Calculated properties

r2SCAN gives Mo2Rh6Pt in Fmmm an atomic volume of 14.2 Å3/atom.

r2SCAN gives orthorhombic Rh₂SnZr in Pmmn, orthorhombic an atomic volume of 17.0 Å3/atom.